Simulation summary

formula & space group & system & theory & remark & result \\
\hline
ordered In$_{0.5}$Al$_{0.5}$O & P6$_{3}$/mmc, no. 194 & Pb$_{\mathrm{In}}$ center, 1 in 8 & DFT (PBE) & - & calculated HOMO-LUMO energy gap ΔE$_{HL}$ 0.000 eV \\
InTe & R3m, no. 160 & V$_{\mathrm{Te}}^{0}$ center (site 2 of 2), under +1.2% of biaxial strain in the (0001) plane, 28-atom cell & SCAN & - & calculated HOMO-LUMO energy gap ΔE$_{HL}$ 0.067 eV \\
Pb2SeTe & P1 & neutral Te-on-Pb antisite (site 5 of 6), 24-atom cell & WC & - & calculated HOMO-LUMO energy gap ΔE$_{HL}$ 0.000 eV \\
BiBr$_{3}$ & - & Ti$_{\mathrm{Bi}}$ center in a sheet, 12.5% Ti & HSEsol & - & calculated HOMO-LUMO energy gap ΔE$_{HL}$ 2.488 eV; net spin magnetic moment per cell 1 μ_B; maximum local spin moment 0.932 μ_B \\
Hf$_{3}$Si$_{3}$N$_{8}$ & R3, no. 146 & V$_{\mathrm{N}}^{0}$ center (next to 2 Si), 28-atom cell & DFT (r2SCAN) & - & calculated HOMO-LUMO energy gap ΔE$_{HL}$ 0.689 eV \\
TaNbP2 & Pc & - & DFT (PBE) & doubtful & calculated HOMO-LUMO energy gap ΔE$_{HL}$ 0.286 eV \\
Y$_{2}$Sc$_{2}$AlN$_{5}$ & R$\bar{3}$m, no. 166 & Sc$_{\mathrm{Y}}^{0}$ center, 30-atom cell & DFT (PBEsol) & - & calculated HOMO-LUMO energy gap ΔE$_{HL}$ 0.135 eV \\
InAlAsSb & Pm & - & DFT (r2SCAN) & - & calculated HOMO-LUMO energy gap ΔE$_{HL}$ 0.121 eV \\